Calculated properties

TaMo6(11-20) surface (space group R-3), 11.8 Å thick layer / r2SCAN+SOC (remark: doubtful: it includes the strain energy of another functional's geometry) / surface energy γ: 3.28 J/m2
NiAu(101) surface (space group P4/nmm), 10.4 Å thick layer / DFT-r2SCAN / surface energy γ: 1.36 J/m2
Mn2Ag2AsS6(110) surface (space group C2/m), 5.1 Å thick layer / DFT-r2SCAN (remark: not the ground state; doubtful: it includes the strain energy of another functional's geometry) / surface energy γ: 0.39 J/m2
Mg2Zn2Al(100) surface (space group P4/mbm), 13.2 Å thick layer / DFT-HSE06 (remark: doubtful: it includes the strain energy of another functional's geometry) / surface energy γ: 0.98 J/m2